First-principles data

Hf2PdP (space group Cmcm) | PBEsol+DMFT | largest lasting moment of a d shell in the paramagnet: 0.000 μB | largest instantaneous moment of a d shell: 0.795 μB | mass enhancement of the quasiparticles: 1.005
Ni₄O₈Sr (space group R-3m, No. 166) | PBEsol+DMFT | largest lasting moment of a d shell in the paramagnet: 1.747 μB | largest instantaneous moment of a d shell: 1.822 μB
CuMnO₂ (space group P-1, No. 2), +1% strain applied along the [100] axis | PBEsol+DMFT | largest lasting moment of a d shell in the paramagnet: 3.917 μB | largest instantaneous moment of a d shell: 3.991 μB
Ir3Fe3Cu2 (space group Cmmm) | PBEsol+DMFT | largest lasting moment of a d shell in the paramagnet: 2.486 μB | largest instantaneous moment of a d shell: 2.723 μB
Co₆Pd (space group C2/m, No. 12) | PBEsol+DMFT | largest lasting moment of a d shell in the paramagnet: 0.890 μB | largest instantaneous moment of a d shell: 1.653 μB | mass enhancement of the quasiparticles: 2.380
MgN₂Ti (space group I-42d, No. 122) | PBEsol+DMFT | largest lasting moment of a d shell in the paramagnet: 0.000 μB | largest instantaneous moment of a d shell: 1.377 μB
CoTa (space group P2₁/m, No. 11) | PBEsol+DMFT | largest lasting moment of a d shell in the paramagnet: 0.087 μB | largest instantaneous moment of a d shell: 1.436 μB | mass enhancement of the quasiparticles: 1.179
Co₂Ni₂Pt₃ (space group R3m, No. 160) | PBEsol+DMFT | largest lasting moment of a d shell in the paramagnet: 1.409 μB | largest instantaneous moment of a d shell: 1.828 μB | mass enhancement of the quasiparticles: 2.954
CuFe₂InS₄ (space group I-42m, No. 121), ε_biax = +0.75% in the (001) plane | PBEsol+DMFT | largest lasting moment of a d shell in the paramagnet: 2.888 μB | largest instantaneous moment of a d shell: 3.032 μB
Zr3Pd4P4 (space group I-42m) | PBEsol+DMFT | largest lasting moment of a d shell in the paramagnet: 0.016 μB | largest instantaneous moment of a d shell: 0.756 μB | mass enhancement of the quasiparticles: 1.012
FeO₆Pb₂Sb (space group Fm-3m, No. 225) | PBEsol+DMFT (remark: not the ground state) | largest lasting moment of a d shell in the paramagnet: 4.677 μB | largest instantaneous moment of a d shell: 4.708 μB
Al₂Fe₃ (space group Fdd2, No. 43), (010) plane strained biaxially by -2.4%, remaining dimensions unchanged | PBEsol+DMFT | largest lasting moment of a d shell in the paramagnet: 1.058 μB | largest instantaneous moment of a d shell: 1.987 μB | mass enhancement of the quasiparticles: 2.413
LaNi₇O₁₂ (space group Im-3, No. 204), under an applied pressure of 3 GPa | PBEsol+DMFT | largest lasting moment of a d shell in the paramagnet: 1.113 μB | largest instantaneous moment of a d shell: 1.431 μB
Fe₃Mn₂Pt₃ (space group R-3m, No. 166), with the lattice vectors of Mn₂Fe₃Co₃ | PBEsol+DMFT | largest lasting moment of a d shell in the paramagnet: 1.026 μB | largest instantaneous moment of a d shell: 2.030 μB | mass enhancement of the quasiparticles: 1.683
AgCu₂MnSe₄ (space group Aem2, No. 39) | PBEsol+DMFT | largest lasting moment of a d shell in the paramagnet: 3.668 μB | largest instantaneous moment of a d shell: 3.864 μB
Ba₃Fe₂O₉Pb (space group P-3m1, No. 164) | PBEsol+DMFT | largest lasting moment of a d shell in the paramagnet: 3.820 μB | largest instantaneous moment of a d shell: 3.973 μB
CoCuIrTi (space group F-43m, No. 216) | PBEsol+DMFT | largest lasting moment of a d shell in the paramagnet: 1.025 μB | largest instantaneous moment of a d shell: 1.675 μB | mass enhancement of the quasiparticles: 2.488
TiMnFePt (space group F-43m) | PBEsol+DMFT | largest lasting moment of a d shell in the paramagnet: 3.595 μB | largest instantaneous moment of a d shell: 3.741 μB
Nb₄W₅ (space group I4/mmm, No. 139), +3.6% [110] uniaxial strain, lateral dimensions fixed | PBEsol+DMFT | largest lasting moment of a d shell in the paramagnet: 0.032 μB | largest instantaneous moment of a d shell: 1.718 μB | mass enhancement of the quasiparticles: 1.046
Ag₂Se₆TiV₂ (space group P-31m, No. 162) | PBEsol+DMFT | largest lasting moment of a d shell in the paramagnet: 1.953 μB | largest instantaneous moment of a d shell: 2.456 μB | mass enhancement of the quasiparticles: 3.635
Ti2TaV3C4 (space group P-3m1) | PBEsol+DMFT | largest lasting moment of a d shell in the paramagnet: 0.589 μB | largest instantaneous moment of a d shell: 1.866 μB | mass enhancement of the quasiparticles: 1.536
Fe₅NiPd₃Pt (space group P4mm, No. 99), ε_biax = -1.5% in the (100) plane | PBEsol+DMFT | largest lasting moment of a d shell in the paramagnet: 2.654 μB | largest instantaneous moment of a d shell: 2.838 μB
Co₂MoRu₃ (space group P-6m2, No. 187) | PBEsol+DMFT | largest lasting moment of a d shell in the paramagnet: 0.564 μB | largest instantaneous moment of a d shell: 1.753 μB | mass enhancement of the quasiparticles: 1.614
MnRhCoAl (space group P-42m) | PBEsol+DMFT | largest lasting moment of a d shell in the paramagnet: 3.570 μB | largest instantaneous moment of a d shell: 3.732 μB
O₆PdSr₂Zr (space group P4/mmm, No. 123), P4/mmm ordering, 67% unlike pairs | PBEsol+DMFT | largest lasting moment of a d shell in the paramagnet: 0.000 μB | largest instantaneous moment of a d shell: 1.100 μB
FePt₂Ti (space group I4/mmm, No. 139) | PBEsol+DMFT | largest lasting moment of a d shell in the paramagnet: 2.363 μB | largest instantaneous moment of a d shell: 2.638 μB
CoTi (space group Pm-3m, No. 221), ε_biax = -1% in the (110) plane | PBEsol+DMFT | largest lasting moment of a d shell in the paramagnet: 0.408 μB | largest instantaneous moment of a d shell: 1.624 μB | mass enhancement of the quasiparticles: 1.566
Al₄Cu₅Ni (space group P3m1, No. 156) | PBEsol+DMFT | largest lasting moment of a d shell in the paramagnet: 0.238 μB | largest instantaneous moment of a d shell: 0.983 μB | mass enhancement of the quasiparticles: 1.327
Fe₂Pb (space group P-3m1, No. 164) | PBEsol+DMFT | largest lasting moment of a d shell in the paramagnet: 2.500 μB | largest instantaneous moment of a d shell: 2.694 μB | mass enhancement of the quasiparticles: 3.744
Cl₆MnTi (space group R-3, No. 148) | PBEsol+DMFT | largest lasting moment of a d shell in the paramagnet: 4.833 μB | largest instantaneous moment of a d shell: 4.850 μB
Co₂Zr (space group Fd-3m, No. 227) | PBEsol+DMFT | largest lasting moment of a d shell in the paramagnet: 0.224 μB | largest instantaneous moment of a d shell: 1.472 μB | mass enhancement of the quasiparticles: 1.400
MnRu2Li (space group R-3m) | PBEsol+DMFT | largest lasting moment of a d shell in the paramagnet: 1.422 μB | largest instantaneous moment of a d shell: 2.425 μB | mass enhancement of the quasiparticles: 2.190